DFT results

| crystal | space group | system | method | DOS within ~0.4 eV of EF [states/eV per atom] |
|---|---|---|---|---|
| tetragonal Ca2Ni6P5 | I4/mmm | - | DFT (PBEsol) | 0.548 |
| rock-salt indium mononitride | - | Pb_In defect, 1 out of 16 | DFT (PBEsol) | 0.067 |